First-principles data

Crystal & Symmetry & Functional & Magnetic moment [μB/atom] \\
\hline
LiSi$_{3}$As$_{3}$ & Pnma & r2SCAN+rVV10 & 0.00 \\
ruthenium zirconium germanide (Ru$_{2}$ZrGe) & Fm-3m & r2SCAN & 0.00 \\